Calculated properties

HSE06-D3(BJ)//r2SCAN+rVV10 run on hydroxylated bixbyite In2O3(111) with 3.4 bridging OH/nm², reaction O-H* + Ta(NMe2)5 → O-Ta(NMe2)4* + HNMe2 (first ligand exchange), 1.78 nm² surface cell (remark: r2SCAN+rVV10 missed its lab check on barriers; a barrierless path may exist) finished: activation energy from the adsorbed state = 0.16 eV, ETS relative to separated reactants = -1.37 eV